Simulation summary

1. tetragonal Mg2GeSiN4 [I-42m, No. 121], (102)-oriented surface: DFT (r2SCAN) IP 5.11 eV
2. tetragonal ReNi [P4/mmm, No. 123], (100)-oriented surface, without spin polarization: DFT (r2SCAN) surface energy γ 2.84 J m⁻²
3. rhombohedral CaLaC [R3m, No. 160]: DFT (r2SCAN) volume 28.2 Å3/atom
4. HfTaC2 [R-3m]: DFT (r2SCAN) net magnetic moment μ 0.00 μB per atom
5. hexagonal Hf5Si3 [P63/mcm, No. 193], (10-10)-oriented surface: DFT (r2SCAN) surface energy γ 2.34 J m⁻²
6. trigonal ZrVCl6 [P-31m, No. 162]: hybrid DFT (HSE06) calculated direct band gap 2.54 eV, calculated band gap with SOC 2.51 eV
7. KZrS2 [R-3m]: r²SCAN+rVV10 E_form -1.78 eV atom⁻¹
8. cubic Cd3SiO5 [P-43m, No. 215], (100)-oriented surface: DFT (r2SCAN) (remark: perhaps lowered by a distortion) surface energy γ 0.92 J m⁻²